DFT results

At the r²SCAN on r²SCAN+rVV10 geometries level, a surface Cu atom (bonded to 8 Cu, and to O of the adsorbate; 0.1 Å above the adsorbate-free surface's top heavy atom; one of 4 alike) beside adsorbed atomic O on bare Cu(100) surface (coverage 0.99 × 10¹⁴ cm⁻²) shows a ground-state q_Bader(Cu) of 0.23 e and a final-state partial charge on Cu from Bader analysis, including the charge of the core hole of 0.69 e.